At the DFT-r2SCAN level, Ru substituting for W at the (112)[1-10] symmetric tilt grain boundary in C11b WSi2 (one solute atom per 0.82 nm²) (remark: not checked against measurements) shows a surface segregation energy from a substitutional site in bulk WSi2, solute at its most stable site on either fracture surface (negative if bound) of -1.45 eV.